Task: estimate the r2SCAN meta-GGA result for AlMnNi2 (I4/mmm).
Answer: slope of ln(magnetic moment) vs. ln(volume) 0.54 and incompressibility K 164 GPa

Q: What does r2SCAN meta-GGA give for Mn5Ru (Cmmm)?
A: The slope of ln(magnetic moment) vs. ln(volume) is 0.68 and the incompressibility K is 105 GPa.